Relaxed structures from a DFT study of randomly placed Ge atoms on W sites in W (Im-3m); 12.0 per 100 lattice sites

They can include metastable forms, forms that only their symmetry keeps from distorting, and reference structures, such as a clean host or a free molecule. Many lattices were held, and may come from another functional. Learned potentials proposed many of the starting structures, and made any amorphous part.

A periodic cell (24 Ge and 176 W atoms), relaxed in PBEsol with the lattice free:
200
Lattice="-3.1297 -6.2668 -12.5639 3.1395 -12.531 6.2782 -14.0901 -1.5572 4.7083" pbc="T T T"
W -4.695 -7.824 -11.019
W -6.273 -9.4 -9.414
W -3.152 -9.417 -9.437
W -6.277 -6.257 -9.428
W -3.169 -6.263 -9.407
Ge -1.571 -14.179 -7.89
W -1.567 -10.976 -7.87
Ge -1.622 -7.875 -7.896
W -14.088 -7.835 -7.854
W -10.98 -7.819 -7.86
W -7.808 -7.811 -7.868
W -4.684 -7.848 -7.873
W -4.702 -4.7 -7.867
W -7.799 -10.966 -7.841
W -4.688 -10.984 -7.844
W 0.011 -18.791 -6.28
W -6.304 -15.688 -6.274
W -3.139 -15.676 -6.269
W -9.43 -12.543 -6.298
W -6.289 -12.516 -6.276
W -3.139 -12.523 -6.269
W -15.65 -9.376 -6.289
W -12.508 -9.414 -6.283
Ge -9.405 -9.404 -6.306
W -6.278 -9.394 -6.278
W -3.147 -9.403 -6.276
W -12.554 -6.278 -6.297
W -9.411 -6.276 -6.28
W -6.271 -6.264 -6.288
W -3.141 -6.232 -6.266
Ge -12.547 -12.538 -6.215
W -1.565 -14.096 -4.759
W -7.806 -17.231 -4.713
W -4.663 -17.224 -4.72
W -1.531 -17.224 -4.715
W -14.089 -14.119 -4.69
W -10.952 -14.099 -4.685
W -7.803 -14.086 -4.707
W -4.693 -14.093 -4.738
W -10.949 -10.951 -4.683
W -7.814 -10.97 -4.698
W -4.681 -10.967 -4.72
W -1.555 -10.955 -4.735
W -14.105 -10.948 -4.702
W -14.077 -7.831 -4.709
W -10.973 -7.823 -4.704
W -7.816 -7.828 -4.697
W -4.688 -7.842 -4.743
W -1.501 -7.845 -4.73
W -7.817 -4.713 -4.729
W -4.708 -4.685 -4.739
W -1.542 -4.673 -4.746
W -9.412 -18.777 -3.165
W -6.277 -18.806 -3.162
W -12.49 -15.688 -3.154
W -12.489 -12.517 -3.177
W -9.389 -9.392 -3.161
Ge -3.11 -6.269 -3.206
W -15.669 -6.25 -3.19
W -3.15 -3.169 -3.151
Ge -9.39 -15.668 -3.1
W -6.275 -15.663 -3.132
W -3.132 -15.652 -3.14
W -0.022 -15.592 -3.129
W -9.373 -12.541 -3.144
W -6.244 -12.526 -3.146
W -3.097 -12.513 -3.128
Ge 0.021 -12.518 -3.148
W -12.52 -9.385 -3.137
W -6.248 -9.387 -3.132
W -3.11 -9.382 -3.147
W 0.005 -9.406 -3.116
W -9.365 -6.257 -3.127
W -12.511 -6.239 -3.146
W -6.233 -6.247 -3.137
W -6.279 -3.117 -3.136
W -14.074 -17.226 -1.572
W -7.811 -17.239 -1.564
W -4.691 -17.221 -1.58
W -10.985 -14.084 -1.559
W -7.81 -14.073 -1.556
W -4.689 -14.091 -1.594
W -1.584 -14.107 -1.576
Ge -14.021 -14.025 -1.597
W -14.091 -10.982 -1.585
W -10.927 -10.978 -1.581
W -7.808 -10.956 -1.567
W -4.684 -10.966 -1.584
W -1.55 -10.948 -1.59
W -10.94 -7.823 -1.578
W -7.822 -7.827 -1.568
W -4.682 -7.84 -1.581
W -1.518 -7.824 -1.567
Ge -14.071 -7.74 -1.597
W -14.095 -4.677 -1.579
W -10.971 -4.712 -1.562
W -7.818 -4.721 -1.564
W -4.699 -4.682 -1.58
W -1.529 -4.673 -1.561
Ge -1.569 -1.575 -1.555
W -10.963 -17.24 -1.544
Ge -12.532 -18.778 0.032
W -12.512 -15.653 -0.019
W -9.383 -15.661 -0.017
W -6.245 -15.668 0.009
W -3.117 -15.657 -0.004
W 0.005 -15.631 -0.006
W -12.487 -12.472 -0.005
W -9.382 -12.525 0.005
W -6.246 -12.525 0.004
W -3.11 -12.516 0.019
Ge 0.015 -12.523 0.046
Ge -12.478 -9.471 -0.019
W -9.379 -9.402 -0.018
W -6.252 -9.389 0.009
W -3.119 -9.382 -0.015
W -0.017 -9.425 0.003
W -9.371 -6.259 0.048
W -6.23 -6.263 0.007
Ge -3.119 -6.257 0.047
W -0.041 -6.261 -0.006
W -12.513 -6.233 0.017
W -3.151 -3.159 0.019
W 0.002 -3.16 0.017
W -9.385 -3.114 -0.016
W -6.268 -3.13 0
W -4.699 -14.091 1.527
W -4.705 -10.947 1.542
W -11.033 -7.87 1.532
W -10.956 -17.196 1.583
W -7.837 -17.244 1.558
W -10.992 -14.097 1.567
W -7.852 -14.074 1.559
W -1.543 -14.111 1.577
W 1.594 -14.104 1.595
W -10.919 -10.985 1.585
W -7.814 -10.962 1.575
W -1.558 -10.932 1.57
W -7.808 -7.856 1.551
W -4.684 -7.852 1.576
W -14.126 -7.809 1.574
W -1.532 -7.836 1.588
W -14.086 -4.704 1.563
W -10.985 -4.673 1.551
W -7.827 -4.683 1.554
W -4.696 -4.654 1.566
W -1.529 -4.686 1.598
W -7.815 -1.577 1.598
W -4.697 -1.556 1.569
W -9.363 -15.652 3.119
Ge -6.261 -15.666 3.128
W -12.505 -12.506 3.138
W -9.355 -12.525 3.146
Ge -3.124 -12.519 3.135
W -0.013 -12.536 3.118
W -9.391 -9.365 3.131
W -3.151 -9.424 3.121
W -0.009 -9.422 3.122
Ge -9.469 -6.282 3.063
Ge -6.218 -6.258 3.126
W -3.16 -6.259 3.112
W -0.005 -6.276 3.117
W -12.552 -3.116 3.149
W -9.412 -3.136 3.136
W -12.494 -15.669 3.155
W -6.229 -12.531 3.153
W -6.268 -9.383 3.174
Ge -12.574 -9.349 3.173
W -12.498 -6.248 3.157
W -6.272 -3.156 3.163
W -10.963 -14.096 4.697
W -7.859 -14.099 4.698
W -4.658 -14.121 4.715
W -1.519 -14.09 4.726
Ge -10.884 -11.008 4.75
W -7.839 -10.96 4.694
W -4.699 -10.954 4.696
W 1.594 -10.964 4.72
W -1.53 -10.934 4.712
W -10.977 -7.837 4.736
W -7.884 -7.774 4.661
W -4.651 -7.815 4.714
Ge -1.617 -7.843 4.709
W -10.966 -4.687 4.72
W -7.881 -4.739 4.675
Ge -6.263 -9.326 6.216
W -9.377 -15.647 6.274
Ge -6.245 -12.579 6.277
W -12.48 -12.505 6.303
W -9.334 -12.529 6.32
W -3.151 -12.53 6.27
W -0.026 -12.533 6.281
W -12.498 -9.385 6.29
W -9.34 -9.388 6.283
W -12.504 -6.251 6.287
W -10.97 -14.09 7.818
W -10.959 -10.951 7.817
W -7.783 -10.909 7.801
W -7.814 -14.129 7.856
Ge -9.362 -12.512 9.365

A periodic cell (24 Ge and 176 W atoms), relaxed in PBEsol with the lattice free:
200
Lattice="0.0013 -6.264 -12.5542 -12.541 -6.2712 3.1433 -6.2748 12.5504 -6.2878" pbc="T T T"
Ge -7.836 4.721 -17.253
W -15.677 0.035 -15.701
W -12.556 0.014 -15.663
W -9.411 0.015 -15.682
W -3.146 0.019 -15.689
W -12.557 3.137 -15.711
W -9.419 3.131 -15.663
W -6.236 3.135 -15.674
W -6.263 6.294 -15.687
W -7.841 4.715 -14.169
W -10.98 -1.578 -14.126
W -7.86 -1.558 -14.119
W -17.28 -1.537 -14.136
W -14.116 -1.538 -14.133
W -4.693 -1.546 -14.114
W -17.264 1.577 -14.117
W -14.102 1.571 -14.11
W -10.986 1.565 -14.142
W -7.832 1.562 -14.131
W -4.709 1.576 -14.11
W -10.992 4.731 -14.134
W -6.275 -3.155 -12.596
W -3.124 -3.139 -12.571
W -15.677 0.003 -12.555
W -9.4 0.014 -12.558
W -6.274 0.006 -12.567
W -3.151 -0.02 -12.564
W -12.539 3.141 -12.575
Ge -9.405 3.143 -12.563
W -15.676 3.15 -12.578
W -6.288 3.16 -12.553
Ge -6.258 6.287 -12.562
W -12.55 -6.238 -12.53
Ge -15.692 -3.111 -12.54
W -12.579 -3.121 -12.542
W -9.424 -3.133 -12.527
W -12.546 0.009 -12.546
W -9.37 6.231 -12.542
W -7.839 -7.863 -10.958
W -4.686 -7.856 -10.968
W -14.116 -7.832 -10.957
W -10.995 -7.827 -10.96
W -10.996 -4.706 -10.994
W -7.863 -4.706 -11
W -4.677 -4.715 -11.01
W -1.568 -4.692 -10.99
W -10.988 -1.56 -11.008
W -7.833 -1.559 -10.993
W -4.711 -1.567 -11.009
W -1.585 -1.578 -10.959
W -17.242 -1.535 -10.974
W -17.254 1.615 -10.997
W -14.122 1.586 -10.988
W -10.993 1.56 -10.974
W -7.808 1.559 -10.985
W -4.663 1.571 -10.994
W -14.13 4.721 -10.977
W -10.99 4.714 -10.968
W -7.813 4.703 -10.973
W -4.661 4.701 -10.976
W -7.855 7.873 -11.005
W -14.108 -4.702 -10.939
W -14.099 -1.548 -10.946
Ge -6.284 -3.162 -9.548
W -3.175 -3.167 -9.453
W -6.268 0.034 -9.456
W -12.539 3.137 -9.464
W -9.383 3.115 -9.456
W -9.382 6.287 -9.451
W -12.518 -9.393 -9.409
Ge -9.401 -9.404 -9.359
W -12.534 -6.285 -9.426
W -9.417 -6.275 -9.406
W -6.294 -6.297 -9.449
W -3.133 -6.286 -9.426
W -15.7 -3.129 -9.432
W -12.505 -3.126 -9.429
Ge -9.427 -3.11 -9.425
W -15.711 0.032 -9.43
W -12.534 0.028 -9.436
W -9.402 -0.015 -9.423
W -3.175 -0.03 -9.388
W -18.806 3.136 -9.416
W -15.69 3.15 -9.444
W -6.277 3.152 -9.411
W -3.155 3.152 -9.41
W -12.545 6.277 -9.433
W -6.265 6.287 -9.443
W -6.301 9.424 -9.435
W -7.843 -4.696 -7.868
W -1.595 -4.657 -7.861
Ge -1.535 -1.568 -7.852
Ge -14.114 -1.507 -7.856
W -14.105 1.619 -7.854
W -7.849 1.611 -7.855
W -4.677 1.617 -7.878
W -17.238 4.73 -7.854
Ge -14.164 4.71 -7.852
Ge -10.95 4.653 -7.947
W -7.849 4.729 -7.859
W -4.701 4.724 -7.859
W -7.8 7.88 -7.862
W -10.998 -7.81 -7.821
W -7.829 -7.81 -7.81
Ge -14.128 -4.752 -7.831
Ge -4.622 -4.806 -7.803
W -10.988 -4.694 -7.829
W -11.004 -1.533 -7.844
W -7.79 -1.522 -7.847
Ge -4.713 -1.532 -7.826
W -17.232 1.602 -7.839
W -10.98 1.597 -7.847
W -10.919 7.767 -7.822
W -12.536 -9.414 -6.288
W -12.513 -6.258 -6.268
W -9.387 -6.251 -6.272
W -6.266 -6.277 -6.288
W -6.252 -3.18 -6.294
W -12.534 -3.116 -6.277
W -9.384 -3.118 -6.318
W -3.148 -3.131 -6.282
W -15.682 0.035 -6.265
W -12.518 0.025 -6.278
W -9.378 0.005 -6.294
Ge -6.289 0.183 -6.306
W -12.539 3.148 -6.281
W -9.402 3.132 -6.29
W -15.718 3.157 -6.258
W -6.26 3.159 -6.273
W -3.13 3.156 -6.276
W -15.693 6.319 -6.271
W -12.574 6.295 -6.263
W -6.276 6.287 -6.293
Ge -9.28 6.376 -6.253
W -9.431 9.407 -6.279
W -6.263 9.424 -6.292
W -3.13 0.04 -6.247
W -10.996 -1.537 -4.758
Ge -7.755 -1.541 -4.798
W -10.988 -7.821 -4.698
W -14.096 -4.699 -4.727
W -10.97 -4.689 -4.727
W -7.811 -4.708 -4.703
W -4.692 -4.724 -4.72
W -14.112 -1.559 -4.737
W -4.71 -1.553 -4.74
W -1.57 -1.555 -4.725
W -17.232 1.592 -4.712
W -14.107 1.586 -4.725
W -10.986 1.582 -4.703
W -7.888 1.594 -4.704
W -4.692 1.575 -4.725
W -17.243 4.712 -4.716
W -14.097 4.701 -4.73
W -7.87 4.744 -4.723
W -4.688 4.723 -4.728
W -14.079 7.807 -4.702
W -10.967 7.821 -4.727
W -4.713 7.848 -4.725
W -7.818 7.91 -4.686
Ge -11.043 4.662 -4.615
Ge -9.437 -3.183 -3.179
W -9.396 -0.058 -3.158
W -12.578 0.03 -3.154
W -12.534 -6.243 -3.113
W -9.411 -6.232 -3.142
W -12.528 -3.114 -3.135
W -3.164 -3.132 -3.144
W -15.695 0.017 -3.135
W -6.259 0.001 -3.109
W -3.139 -0.005 -3.141
W -12.561 3.119 -3.105
W -9.397 3.124 -3.111
Ge -6.293 3.141 -3.14
W -3.161 3.14 -3.148
W -15.677 3.156 -3.126
W -6.275 6.258 -3.14
Ge -6.158 -3.247 -3.042
W -14.112 -4.691 -1.578
W -10.987 -4.701 -1.559
W -14.103 -1.559 -1.575
W -7.859 -1.617 -1.6
W -4.689 -1.581 -1.562
W -1.561 -1.556 -1.58
Ge -11.093 -1.473 -1.561
W -10.969 1.545 -1.57
W -7.893 1.54 -1.581
W -14.109 1.562 -1.563
W -4.678 1.555 -1.573
W -1.576 1.573 -1.58
W -7.829 -4.733 -1.547
W -12.543 -6.264 0.003
Ge -9.354 -3.214 0.049
W -12.572 -3.122 0.014
W -6.282 -3.134 -0.003
W -9.406 -0.03 0.007
Ge -6.306 -0.02 0.004
W -3.161 -0.01 -0.017
W -10.994 -4.719 1.578
W -12.536 -6.247 3.131

A periodic cell (24 Ge and 176 W atoms), relaxed in PBEsol with the lattice free:
200
Lattice="0.01 12.5467 6.279 0.0197 6.2692 -12.5495 -15.6871 -0.0199 0.0147" pbc="T T T"
W -3.131 6.287 -12.529
Ge -7.891 7.742 -10.991
W -10.957 7.777 -10.968
W -1.574 7.848 -10.973
W -4.722 7.864 -10.956
Ge -14.152 7.888 -10.944
W -12.556 6.233 -9.419
W -9.409 6.247 -9.412
W -6.274 6.259 -9.391
W -3.124 6.277 -9.403
W -0.001 6.279 -9.43
W -12.535 9.398 -9.406
W -9.398 9.384 -9.419
W -3.142 9.417 -9.416
W -0.008 9.435 -9.407
Ge -6.219 9.447 -9.326
W -14.083 4.703 -7.858
W -1.563 4.735 -7.855
W -14.091 7.817 -7.854
W -14.125 10.932 -7.853
W -10.964 10.91 -7.877
W -10.972 4.699 -7.843
W -7.832 4.684 -7.825
W -4.701 4.723 -7.836
Ge -10.975 7.814 -7.83
W -7.875 7.806 -7.822
W -4.696 7.832 -7.816
W -1.544 7.863 -7.845
W -7.829 10.95 -7.817
W -1.566 10.996 -7.839
Ge -4.589 11.066 -7.762
W -14.05 14.069 -7.823
W -10.93 14.079 -7.843
Ge -7.754 14.135 -7.799
W -4.67 14.099 -7.817
Ge -1.522 14.071 -7.84
Ge -12.532 12.438 -6.368
Ge -15.669 3.135 -6.27
W -12.573 3.129 -6.252
W -6.261 3.161 -6.271
W -15.664 6.242 -6.282
W -12.556 6.254 -6.255
W -6.263 6.269 -6.259
W -3.117 6.273 -6.265
W -15.649 9.4 -6.281
W -12.544 9.415 -6.262
W -9.392 9.404 -6.252
W -6.262 9.385 -6.271
W -3.115 9.403 -6.254
W -9.38 12.502 -6.305
W 0.01 12.534 -6.282
W -12.524 15.654 -6.281
W -9.364 15.68 -6.273
Ge -12.491 18.727 -6.294
W 0.026 18.805 -6.274
W -9.413 3.136 -6.249
W -9.388 6.253 -6.243
W -6.258 12.52 -6.245
W -3.098 12.566 -6.203
W -15.655 15.656 -6.228
W -6.213 15.684 -6.223
Ge -3.127 15.681 -6.192
Ge -1.486 7.907 -4.755
W -14.092 4.7 -4.691
W -10.972 4.683 -4.697
W -7.845 4.706 -4.708
W -4.701 4.69 -4.71
W -1.55 4.704 -4.711
W -14.12 7.836 -4.707
W -10.978 7.83 -4.715
W -7.826 7.84 -4.699
W -4.701 7.822 -4.686
W -14.114 10.98 -4.693
W -10.966 10.977 -4.719
W -7.823 10.966 -4.684
W -4.693 10.958 -4.708
W -1.555 10.955 -4.694
Ge -10.847 14.141 -4.69
W -7.83 14.112 -4.707
W -4.693 14.099 -4.657
W -1.533 14.087 -4.656
W -14.091 17.178 -4.677
W -10.955 17.174 -4.699
W -7.84 17.235 -4.679
W -4.706 17.263 -4.662
W -1.55 17.251 -4.707
Ge -14.189 14.111 -4.619
Ge -3.094 6.209 -3.157
W -15.673 3.089 -3.134
W -12.546 3.114 -3.129
W -9.422 3.116 -3.121
W -6.29 3.134 -3.131
W -3.116 3.145 -3.137
W -12.551 6.249 -3.125
W -9.41 6.253 -3.116
W -6.281 6.254 -3.139
W 0.006 6.259 -3.136
W -15.651 9.405 -3.107
W -12.534 9.38 -3.126
W -9.413 9.387 -3.134
W -6.288 9.411 -3.125
W -3.137 9.397 -3.1
W -12.555 12.508 -3.119
W -9.364 12.511 -3.134
W -6.238 12.544 -3.118
W -3.13 12.543 -3.103
W -0.016 12.533 -3.088
W -12.511 15.618 -3.14
W -9.359 15.696 -3.108
W -6.247 15.68 -3.114
W -3.12 15.69 -3.118
W 0 15.713 -3.087
W -10.971 1.546 -1.574
W -7.854 1.521 -1.586
W -4.692 1.565 -1.575
W -1.578 1.554 -1.554
W -14.114 4.696 -1.553
W -10.979 4.677 -1.562
W -7.847 4.701 -1.589
W -4.681 4.703 -1.584
W -1.553 4.674 -1.559
W -14.108 7.824 -1.566
W -10.97 7.833 -1.576
W -7.83 7.835 -1.555
W -1.567 7.832 -1.57
W -14.094 10.955 -1.567
W -10.972 10.982 -1.564
W -7.836 10.969 -1.563
W -4.703 10.992 -1.563
W -1.55 10.983 -1.562
W -14.075 14.081 -1.565
W -7.853 14.097 -1.573
W -1.555 14.098 -1.554
W -14.133 1.553 -1.541
Ge -4.754 7.849 -1.548
Ge -10.954 14.095 -1.508
W -4.704 14.121 -1.538
Ge -6.235 3.193 -0.081
W -6.298 0.012 0.014
W -12.535 3.115 -0.016
W -9.377 3.097 -0.005
W -3.158 3.139 0.002
W -0.047 3.158 -0.022
W -9.402 6.239 0.026
W -12.541 6.253 0.014
W -6.262 6.267 0.004
W -3.138 6.268 -0.009
W 0 6.288 -0.012
W -15.669 9.408 0.032
W -12.536 9.38 0.006
W -9.393 9.391 0.012
W -6.272 9.404 0.034
W -12.551 12.512 0.041
W -9.388 12.509 0.027
W -6.264 12.542 0.015
W -3.105 12.525 0.015
W 0.015 12.559 0.021
W -3.077 15.689 -0.021
Ge -3.095 9.48 0.081
W -10.998 4.641 1.548
Ge -4.631 14.176 1.52
W -14.134 4.662 1.568
W -7.818 4.663 1.55
W -4.687 4.738 1.565
W -1.574 4.718 1.577
W -14.085 7.799 1.555
W -10.956 7.816 1.568
W -7.807 7.823 1.583
W -1.557 7.835 1.574
W -4.68 7.862 1.597
W -10.96 10.949 1.575
W -14.071 10.973 1.572
W -7.839 10.958 1.585
W -4.711 11.007 1.628
W -1.542 10.998 1.593
W -14.099 14.091 1.589
W -10.969 14.091 1.559
W -7.852 14.128 1.555
W -1.573 14.108 1.598
W -12.523 6.242 3.129
Ge -9.432 6.182 3.088
W -15.655 6.27 3.129
W -6.241 6.267 3.137
W -3.12 6.287 3.117
Ge -15.609 9.415 3.106
W -12.543 9.377 3.132
W -9.402 9.391 3.134
W -6.242 9.384 3.148
W -9.403 12.525 3.146
Ge -6.316 12.569 3.083
W -3.091 9.398 3.185
W -15.669 12.518 3.165
W -12.529 12.523 3.169
W -3.123 12.558 3.164
W -14.111 10.931 4.719
W -10.952 10.925 4.702
W -7.812 10.95 4.724
Ge -4.737 11.005 4.71
W -1.554 10.969 4.737
W -9.43 12.502 6.265
